Simulation summary

Within HSE06 with spin-orbit coupling where it matters, at 300 K, AlAs in Pbam, no. 55 (carriers: holes) is found to have a hole density-of-states effective mass (HSE06) of 0.63 m₀.
Within r2SCAN+D4, SbTe2 in R-3m, no. 166 is found to have a calculated band gap Eg of 0.00 eV.
Within r2SCAN+U, LiLa2CoO6 in R-3 is found to have a largest atomic magnetic moment of 1.66 Bohr magnetons, a Js of 0.00 T and a ferromagnetic stabilization energy relative to the lowest competing magnetic order of -6 meV per magnetic atom.
ZnSe in P-3m1, no. 164 was studied in DFT-r2SCAN, where its density ρ equals 3.51 g/cm3, its E_hull (compound itself excluded from the hull) equals 191 meV atom⁻¹ and its atomisation energy per atom equals 2.66 eV/atom. Experiment gives ZnSe (F-43m) a density of 5.266 g/cm³ and a cohesive energy of 2.58 eV per atom (bulk 3D crystal).
Within r2SCAN+rVV10, ThGeS4 in P21/c, no. 14 is found to have a cell volume per atom of 24.7 A^3/atom.
The (100) surface of TaNi2Pt in Pmn21, no. 31 (spin polarization neglected) was studied in DFT-r2SCAN, where its γ_surf equals 2.33 J m-2.
PdHfS2 in P3m1, no. 156 was studied in DFT-HSE06, where its calculated Eg^dir equals 1.57 eV.
Within DFT-r2SCAN, a neutral Mn vacancy in MnPt5 in Cmmm, no. 65 (Mn-rich) is found to have a defect formation energy of 2.76 eV.
Ni3Ga in Pm-3m was studied in DFT-r2SCAN, where its modulus of rigidity (G) equals 91 GPa and its Young's modulus equals 237 GPa.
BaPdSe in P213, no. 198 was studied in DFT-r2SCAN, where its calculated band gap Eg equals 0.71 eV.
BiF5 in Pnma, no. 62 was studied in r2SCAN+rVV10, where its net magnetization equals 0.00 Bohr magnetons per atom.
Within DFT-r2SCAN, Ir5PtBeZnAl4 in Imm2, no. 44 is found to have a net magnetization of 0.00 Bohr magnetons per atom.
Within DFT-r2SCAN, Ti8Co15Si8 in F-43m, no. 216 is found to have a cell volume per atom of 11.9 A^3/atom.
Rh2(TeO3)3 in P63/m was studied in DFT-r2SCAN, where its formation energy from the elements equals -0.98 eV/atom.
Within DFT-HSE06, CsY3Sb2Te2 in R-3m, no. 166 (remark: without spin-orbit coupling) is found to have a calculated band gap Eg of 0.25 eV.
Within r2SCAN+rVV10, CsY10O10 in I4/mmm is found to have a cell volume per atom of 23.5 A^3/atom.
Sr4Co3O10 in P21/c, no. 14 was studied in DFT-r2SCAN (remark: the magnetic order is undecided), where its net magnetization equals 0.18 Bohr magnetons per atom.
Within r2SCAN+D4, Ta7Nb6Te26 in R-3c, no. 167 is found to have a cell volume per atom of 28.9 A^3/atom.
A neutral Bi vacancy in SrSn2Bi in Cmcm, no. 63 (Bi-rich) was studied in r2SCAN+rVV10, where its defect formation energy equals 0.38 eV.
Mg3Ga2Se6 in C2, no. 5 was studied in DFT-HSE06, where its calculated Eg^dir equals 2.84 eV and its calculated band gap with SOC equals 2.74 eV.
Li2PrNdTe4 in P2/m was studied in the study of doping limits (r2SCAN, against HSE06's band edges), where its depth of the n-type pinning level below the bottom of the conduction band equals -0.69 eV.
ScAlO3 perovskite was studied in a fit to the RPA's screening (on r2SCAN's bands), where its reciprocal screening length equals 1.49 Å⁻¹.
CaLu2HfSe6 in Cmcm, no. 63 was studied in DFT-HSE06, where its calculated band gap Eg equals 2.01 eV.
NiRhP6 in C2/m, no. 12 was studied in DFT-r2SCAN, where its net magnetization equals 0.03 Bohr magnetons per atom.
The (110) surface of Ca6HfS8 in Fm-3m was studied in DFT-r2SCAN, where its r2SCAN-calculated energy of nondissociative adsorption of H2 equals -0.13 eV.
Within DFT-r2SCAN, Rb3Pd9Ge4Si2 in Cm, no. 8 (remark: with most of the surface rearranged) is found to have a Wulff shape elongation of 1.01, a flatness of the crystal's equilibrium form of 1.06, a percentage of total facet area from the dominant form in the equilibrium morphology of 25 %, a Wulff-shape surface energy Σγ_hkl A_hkl/ΣA_hkl of 0.85 J m-2, a nanoparticle formation energy (size 5 nm) of -0.344 eV/atom and a Wulff crystal sphericity of 0.95.
Within DFT-r2SCAN, the (1-10) surface of La8PtUTa6O32 in P1, no. 1 is found to have a γ_surf of 1.21 J m-2.
Within DFT-PBEsol, SrIr2BeB in P4/mmm, no. 123 is found to have a cell volume per atom of 16.7 A^3/atom.
Within DD-r2SCANH with spin-orbit coupling, Mg2TaN3 in Cmcm, no. 63 is found to have a calculated band gap Eg of 3.48 eV.
Ca5Mg4V6O24 in C2, no. 5 was studied in DFT-HSE06, where its formation energy from the elements equals -2.82 eV/atom.
The (11-20) surface of BaCN2 in R3c, no. 161 was studied in DFT-r2SCAN, where its ionisation energy equals 4.19 eV.
K4FeSb3S8 in P-1, no. 2 was studied in r2SCAN+rVV10, where its formation energy from the elements equals -0.87 eV/atom.